When CuNSeTh (R3̄m, rhombohedral) is calculated with HSE, the computed min. direct gap is 1.90 eV.
We ran HSE on BaCdOSe (P6₃mc, hexagonal) and found that its computed min. direct gap is 2.66 eV.
We ran HSE on lithium metaantimonate (Pnna, orthorhombic) and found that its computed min. direct gap is 4.28 eV.
We ran HSE on FH₂InO₂ (Cc, monoclinic) and found that its computed min. direct gap is 4.70 eV.